Calculated properties

freestanding (111) film of cubic-phase CeO₂ (fluorite, space group Fm-3m) with a thickness of 6 cation layers, (1×2) slab cell, clean, 2 Y-for-Ce substitution and 1 V_O per 102 Å² surface unit cell, dopants in the surface cation plane by LDA on r²SCAN+rVV10 geometries (remark: the same calculation in r2SCAN+rVV10 missed its lab check) -> Y seg. energy vs. mid-slab position (favourable when negative) -0.156 eV per Y